Task: estimate the r2SCAN+rVV10 result for Cs$_{2}$NaNiO$_{4}$ in P2$_{1}$/m, No. 11.
Answer: volume 18.7 Å3/atom

Q: What does HSE06 give for Na$_{2}$PdSb$_{2}$ in Cmcm, No. 63?
A: The calculated bandgap energy is 0.60 eV.